crystal	case	method	remark	mean ICOHP of the intact back bonds to Si before the modification (surface Si bonded to 1 H of the added atoms) [eV]	mean ICOHP of the intact back bonds to Si after the modification (surface Si bonded to 1 H of the added atoms) [eV]
Si(111)-(2×2) with adatoms and rest atoms and 3.9 HF nm⁻² adsorbed on the initially clean surface	1.53 nm² surface cell	r2SCAN+rVV10	a rebuilt layer, which a real surface needn't reach; from a provisional projection	-5.26	-5.53